Simulation summary

At the PBEsol at r2SCAN's lattice level, a defect pair of a titanium dopant on a magnesium site and a nitrogen dopant on an oxygen site (TiMg–NO) in periclase (MgO) (charge 0, C4v symmetry) shows a bond length N-Ti (at the defect) of 1.885 Å.